{"compound": "InGaZnO4 (amorphous, low density, 5.24 g/cm³)", "system": "O atom (bonded to 1 In, 1 Ga and 1 Zn; to 2 In, 1 Ga and 1 Zn without the defect; 2.59 Å from the defect) at an O vacancy holding one H (charge +1; as H on metal; the missing O was bonded to 2 Ga and 1 Zn; nearest metals Ga at 1.7 Å, Zn at 1.8 Å, Ga at 2.8 Å, Zn at 3.4 Å and Ga at 3.7 Å)", "method": "r²SCAN", "remark": "such values missed their lab check; a learned potential made the glass; the structure isn't a minimum in HSE06; includes a lasting rearrangement of the glass", "¹⁷O C_Q [MHz]": 5.19, "quadrupole asymmetry parameter η": 0.63}